Calculated properties

The reaction NH2* + Si(nBu)(OH)3 → C4H11O3Si* + NH3 (Si(nBu)(OH)3 = butyltrihydroxysilane) on amorphous Si3N4 with 4.3 NH2 and 4.3 NH per nm² (1.16 nm² cell, gas at 10 Pa) was studied in transition-state theory on HSE06-D3(BJ)//r2SCAN+rVV10 (remark: r2SCAN+rVV10 missed its lab check on sticking probabilities; its edge-sharing tetrahedra may be unusually reactive; one patch of a glass that a learned potential made; the slab has a lower form; with estimated vibrations), where its log10 of the net rate per site in s⁻¹, ignoring competing reactions (150 °C) equals -2.0, its log10 of the net rate per site in s⁻¹, ignoring competing reactions (250 °C) equals -1.3, its log10 of the net rate per site in s⁻¹, ignoring competing reactions (350 °C) equals -1.7 and its log10 of the net rate per site in s⁻¹, ignoring competing reactions (450 °C) equals -1.9.
Within transition-state theory on optB88-vdW//r2SCAN+rVV10, the reaction O-H* + HfCp(OMe)3 → O-Hf(OMe)3* + CpH (HfCp(OMe)3 = (cyclopentadienyl)trimethoxohafnium) at a full inhibitor layer of bis(dimethylamino)dimethylsilane (bound by SiMe2(NMe2)2 + H* → SiC4H12N* + C2H7N; 1.7 per nm²) on amorphous HfO2 surface bearing 6.7 OH groups per nm² (1.19 nm² surface unit cell, gas-phase pressure of 10 Pa) (remark: not checked against measurements; one patch of a glass that a learned potential made; with estimated vibrations) is found to have a log10 of the net rate per site in s⁻¹, ignoring competing reactions (150 °C) of -8.9, a log10 of the net rate per site in s⁻¹, ignoring competing reactions (250 °C) of -8.7 and a log10 of the net rate per site in s⁻¹, ignoring competing reactions (350 °C) of -8.5.
Within transition-state theory on rev-vdW-DF2//r2SCAN+rVV10, the reaction [CHO2]* + Ru(tmm)(CO)3 → [CHO2]Ru(tmm)(CO)2* + CO (Ru(tmm)(CO)3 = tricarbonyl(trimethylenemethane)ruthenium) at a full inhibitor layer of HCOOH (bound by HCOOH + OH* → CHO2* + H2O; 4.1 per nm²) on amorphous SiO2 surface bearing 4.1 OH groups per nm² (1.45 nm² surface unit cell, gas-phase pressure of 10 Pa) (remark: not checked against measurements; an unconfirmed saddle; one patch of a glass that a learned potential made; the separated products may be too high; the slab has a lower form; with estimated vibrations) is found to have a log10 of the net rate per site in s⁻¹, ignoring competing reactions (150 °C) of -19.6, a log10 of the net rate per site in s⁻¹, ignoring competing reactions (250 °C) of -16.2 and a log10 of the net rate per site in s⁻¹, ignoring competing reactions (350 °C) of -13.9.
Within transition-state theory on ωB97M-V//r2SCAN+rVV10, the reaction C3H9OSi* + H2 → C3H10OSi + H* at a full inhibitor layer of (dimethylamino)trimethylsilane (bound by SiMe3(NMe2) + H* → SiC3H9* + C2H7N; 3.0 per nm²) on monoclinic ZrO2(-111), hydroxylated (4.5 bridging OH per nm²) (1.33 nm² surface unit cell, gas-phase pressure of 10 Pa) (remark: r2SCAN+rVV10 missed its lab check on layers' densities and losses; a higher saddle may lie on the way; a lower path may exist) is found to have a log10 of the net rate per site in s⁻¹, ignoring competing reactions (150 °C) of -17.0, a log10 of the net rate per site in s⁻¹, ignoring competing reactions (250 °C) of -12.1, a log10 of the net rate per site in s⁻¹, ignoring competing reactions (350 °C) of -8.9 and a log10 of the net rate per site in s⁻¹, ignoring competing reactions (450 °C) of -6.6.
The reaction HfCpCl3 → Hf(C5H5)Cl2* + Cl* (opening one of the surface's Si-Si bonds; HfCpCl3 = trichloro(cyclopentadienyl)hafnium) on Si(100)-(2×1), with one H on each dimer atom (1.18 nm² cell, gas at 10 Pa) was studied in transition-state theory on HSE06-D3(BJ)//r2SCAN+rVV10 (remark: r2SCAN+rVV10 missed its lab check on sticking probabilities; the product can fall back, so it assumes a further step that takes 1 s; with estimated vibrations), where its log10 of the net rate per site in s⁻¹, ignoring competing reactions (150 °C) equals -18.2, its log10 of the net rate per site in s⁻¹, ignoring competing reactions (250 °C) equals -17.6, its log10 of the net rate per site in s⁻¹, ignoring competing reactions (350 °C) equals -17.1 and its log10 of the net rate per site in s⁻¹, ignoring competing reactions (450 °C) equals -16.8.
Within transition-state theory on optB88-vdW//r2SCAN+rVV10, the reaction HfCl4 → HfCl3* + Cl* at a full inhibitor layer of pyridine (bound by pyridine → C5H4N* + ½ H2; 4.6 per nm²) on bare Mo(110) surface (1.54 nm² surface unit cell, gas-phase pressure of 10 Pa) (remark: not checked against measurements; other bonds change too; the product can fall back, so it assumes a further step that takes 1 s; with estimated vibrations) is found to have a log10 of the net rate per site in s⁻¹, ignoring competing reactions (150 °C) of -12.4, a log10 of the net rate per site in s⁻¹, ignoring competing reactions (250 °C) of -12.6 and a log10 of the net rate per site in s⁻¹, ignoring competing reactions (350 °C) of -12.7.
The reaction C2H3O2* + NH3 → AcOH + NH2* at a full inhibitor layer of acetic acid (bound by AcOH → C2H3O2* + ½ H2; 7.4 per nm²) on bare W(110) surface (1.48 nm² surface unit cell, gas-phase pressure of 10 Pa) was studied in transition-state theory on optB88-vdW//r2SCAN+rVV10 (remark: r2SCAN+rVV10 missed its lab check on layers' densities and losses; the loss may only thin the layer), where its log10 of the net rate per site in s⁻¹, ignoring competing reactions (150 °C) equals -17.4, its log10 of the net rate per site in s⁻¹, ignoring competing reactions (250 °C) equals -13.9, its log10 of the net rate per site in s⁻¹, ignoring competing reactions (350 °C) equals -11.5 and its log10 of the net rate per site in s⁻¹, ignoring competing reactions (450 °C) equals -9.7.
Within transition-state theory on optB88-vdW//r2SCAN+rVV10, the reaction Ru(tmm)(CO)3 → C7H5O3Ru* + H* (by C-H scission; Ru(tmm)(CO)3 = tricarbonyl(trimethylenemethane)ruthenium) at a full inhibitor layer of pentanenitrile (bound by BuCN → C5H8N* + ½ H2; 2.5 per nm²) on bare Ru(0001) surface (1.57 nm² surface unit cell, gas-phase pressure of 10 Pa) (remark: not checked against measurements; assumes that the H is carried off; with estimated vibrations) is found to have a log10 of the net rate per site in s⁻¹, ignoring competing reactions (150 °C) of -5.3, a log10 of the net rate per site in s⁻¹, ignoring competing reactions (250 °C) of -4.5 and a log10 of the net rate per site in s⁻¹, ignoring competing reactions (350 °C) of -4.0.
The reaction [C2H6N]* + Ru(C6H6)(chd) → [C2H6N]Ru(C6H6)* + chd (Ru(C6H6)(chd) = (benzene)(1,3-cyclohexadiene)ruthenium) at a full inhibitor layer of bis(dimethylamino)dimethylsilane (bound by SiMe2(NMe2)2 → SiC4H12N* + C2H6N*; 1.1 per nm²) on bare TiN(100) slab (1.78 nm² surface unit cell, gas-phase pressure of 10 Pa) was studied in transition-state theory on optB88-vdW//r2SCAN+rVV10 (remark: not checked against measurements; a spectator ligand has slipped on or left its metal; from a constrained structure, not a true saddle; its electronic state is in doubt; the true top may be higher; with estimated vibrations), where its log10 of the net rate per site in s⁻¹, ignoring competing reactions (150 °C) equals -21.9, its log10 of the net rate per site in s⁻¹, ignoring competing reactions (250 °C) equals -17.9 and its log10 of the net rate per site in s⁻¹, ignoring competing reactions (350 °C) equals -15.2.
Within transition-state theory on ωB97M-V//r2SCAN+rVV10, the reaction O-H* + Mo(cht)(CO)3 → O-Mo(CO)3(cht·H)* (Mo(cht)(CO)3 = tricarbonyl(cycloheptatriene)molybdenum) on amorphous Ta2O5 surface bearing 4.7 OH groups per nm² (1.27 nm² surface unit cell, gas-phase pressure of 10 Pa) (remark: r2SCAN+rVV10 missed its lab check on sticking probabilities; one patch of a glass that a learned potential made; the product can fall back, so it assumes a further step that takes 1 s; the saddle may be that of another motion; the slab has a lower form; with estimated vibrations) is found to have a log10 of the net rate per site in s⁻¹, ignoring competing reactions (150 °C) of -6.5, a log10 of the net rate per site in s⁻¹, ignoring competing reactions (250 °C) of -6.2, a log10 of the net rate per site in s⁻¹, ignoring competing reactions (350 °C) of -7.7 and a log10 of the net rate per site in s⁻¹, ignoring competing reactions (450 °C) of -8.7.
Within transition-state theory on HSE06-D3(BJ)//r2SCAN+rVV10, the reaction N-H* + Ru(EtCp)(dmpd) → N-Ru(EtCp)* + Hdmpd (Ru(EtCp)(dmpd) = (2,4-dimethylpentadienyl)(ethylcyclopentadienyl)ruthenium) on AlN(0001) with three NH2 and one NH3 per four surface Al atoms (1.00 nm² surface unit cell, gas-phase pressure of 10 Pa) (remark: r2SCAN+rVV10 missed its lab check on sticking probabilities; a higher saddle may lie on the way; crowded by its periodic images; the polar slab has an unscreened field) is found to have a log10 of the net rate per site in s⁻¹, ignoring competing reactions (150 °C) of -27.6, a log10 of the net rate per site in s⁻¹, ignoring competing reactions (250 °C) of -22.5, a log10 of the net rate per site in s⁻¹, ignoring competing reactions (350 °C) of -19.1 and a log10 of the net rate per site in s⁻¹, ignoring competing reactions (450 °C) of -16.6.
The reaction O-H* + TiCl4 → O-TiCl3* + HCl on amorphous Al2O3 surface bearing 7.2 OH groups per nm² (1.11 nm² surface unit cell, gas-phase pressure of 10 Pa) was studied in transition-state theory on rev-vdW-DF2//r2SCAN+rVV10 (remark: this method missed its lab check on sticking probabilities; one patch of a glass that a learned potential made; other bonds change too; the slab has a lower form; with estimated vibrations), where its log10 of the net rate per site in s⁻¹, ignoring competing reactions (150 °C) equals 4.3, its log10 of the net rate per site in s⁻¹, ignoring competing reactions (250 °C) equals 4.1, its log10 of the net rate per site in s⁻¹, ignoring competing reactions (350 °C) equals 3.5 and its log10 of the net rate per site in s⁻¹, ignoring competing reactions (450 °C) equals 2.9.